DFT results

| compound | case | theory | remark | result |
|---|---|---|---|---|
| reaction Al(dmap)I2* → AlI2* + dmap* on Al/Cu-terminated θ-CuAl2(101) | dmap: 1-dimethylamino-2-propoxide | harmonic transition-state theory on RPBE//rev-vdW-DF2 | an earlier saddle may be higher | log10 of the backward rate constant in s⁻¹ (300 °C, per site at unit coverages) 7.0; log10 of the reaction probability per collision from the gas (300 °C) -12.3 |
| reaction Ru(dmbd)(CO)3* + O* → Ru(dmbd)(CO)2* + CO2* on Ru(10-15) | dmbd: 2,3-dimethylbutadiene | harmonic transition-state theory on r2SCAN+rVV10//rev-vdW-DF2 | the same calculation in rev-vdW-DF2 missed its lab check on barriers; a bond is so stretched that an adsorbate may be little more than its pieces; the barrier may be far too high, as the path may not begin at the reactant's lowest pose; only an estimate, as no saddle converged | log10 of the backward rate constant in s⁻¹ (300 °C, per site at unit coverages) -1.9 |
| reaction Si3H8* + F* → SiH3SiH2SiH2* + HF* on Si/Ti-terminated C54-TiSi2(131) (axes a < b < c) | - | harmonic transition-state theory on r2SCAN+rVV10//rev-vdW-DF2 | the same calculation in rev-vdW-DF2 missed its lab check on barriers; a bond is so stretched that an adsorbate may be little more than its pieces; only an estimate, as no saddle converged; further bonds break past the saddle | log10 of the backward rate constant in s⁻¹ (300 °C, per site at unit coverages) 2.6 |
| CH3CH2I* dissociation to CH2CH2I* and H* on the Mo(110) surface at a Cp precoverage of 2.3 nm⁻² | surface cell area 1.75 nm² | harmonic transition-state theory on optB88-vdW//rev-vdW-DF2 | the same calculation in rev-vdW-DF2 missed its lab check on clean surfaces' barriers; an adsorbed state may be short-lived; the saddle is mainly another motion than the bond's breaking; further bonds break past the saddle | log10 of the backward rate constant in s⁻¹ (300 °C, per site at unit coverages) 13.1 |
| the reaction Rh(cyclo[CCHCHCHCH])(CO)2* → Rh(CO)2* + cyclo[CCHCHCHCH]* on Rh(100) | - | harmonic transition-state theory on rev-vdW-DF2 | this method missed its lab check on barriers | log10 of the backward rate constant in s⁻¹ (300 °C, per site at unit coverages) 11.8 |
| the reaction SiH3SiH* → SiH3* + SiH* on Si-terminated ZrSi2(021) (axes c < a < b) | - | harmonic transition-state theory on rev-vdW-DF2 | this method missed its lab check on barriers; the barrier may be far too high, as the path may not begin at the reactant's lowest pose; the path may not begin at the reactant's pose | log10 of the backward rate constant in s⁻¹ (300 °C, per site at unit coverages) 2.1 |